{"formula": "Hf5In3", "sg": "Cmmm", "xc": "PET-OMAD-S (machine-learned potential)", "volume [Å³ per atom]": 21}
{"formula": "C3H9Br2IO", "sg": "C2/c", "xc": "MACE-MPA-0 (machine-learned potential)", "volume [Å³ per atom]": 16}